Calculations on CdBe2S2Se (R3m, #160) with CAM-B3LYP yield a calculated band-gap energy of 4.94 eV. With PBEsol+DMFT, we obtain for FeInO4 (I4_1md, #109) (on the lattice of FeAlO4) a calculated band-gap energy of 1.07 eV. Calculations on Bi5SbS4Te5 (P3m1, #156) (+2% biaxial strain in the (0001) plane) with HSE06+D3 yield a calculated band-gap energy of 0.55 eV. Calculations on Pb2HgO2Cl2 (C2/m, #12) (+2.4% biaxial strain in the (010) plane) with HSE06 hybrid DFT yield a calculated band-gap energy of 3.32 eV. Calculations on Fe3Ir4Si (I4/mmm) with HISS yield a calculated band-gap energy of 0.00 eV. With HSE06 hybrid DFT, we obtain for Sc4PdPt2Ga (R-3m, #166) (+1.5% uniaxial strain along [0001]) a calculated band-gap energy of 0.00 eV. Calculations on K4NiO4 (C2/m, #12) (on the lattice of Rb4NiO4) with SCAN+rVV10 yield a calculated band-gap energy of 0.17 eV. Calculations on ordered Ir2Te1.25S1.75 (P1, #1) (-2.4% biaxial strain in the (001) plane) with DFT (PBEsol) yield a calculated band-gap energy of 0.00 eV. With SCAN, we obtain for Mo4Ir2PtAg (Pmm2, #25) (+2.25% biaxial strain in the (001) plane) a calculated band-gap energy of 0.00 eV. With r2SCAN meta-GGA, we obtain for ordered Ga0.25Sc0.75N (Imm2, #44) a calculated band-gap energy of 1.61 eV. Calculations on CdSnO3 (R32, #155) (on the lattice of ZnSnO3) with HSE06@PBE yield a calculated band-gap energy of 2.62 eV. As measured, unstrained CdSnO3 (perovskite) has a band gap of 3.0 eV. With DFT-LDA, we obtain for Zr3SiP (Cmcm, #63) a calculated band-gap energy of 0.00 eV. Calculations on BiFeO3 (P4mm) with DSH (remark: doubtful: the step to a band edge, which was taken from another method's bands, may not hold here) yield a calculated band-gap energy of 3.58 eV. Calculations on V3Se4 (P-1) (+2.25% uniaxial strain along [100], other dimensions held) with HSE06 hybrid DFT (remark: doubtful) yield a calculated band-gap energy of 0.00 eV. With WC, we obtain for Pt5GeP (P4/mmm, #123) (on the lattice of Pt5SnP) a calculated band-gap energy of 0.00 eV. Calculations on Gd2CuPtAl8Ge4 (C2/m, #12) with HSE06 hybrid DFT yield a calculated band-gap energy of 0.00 eV.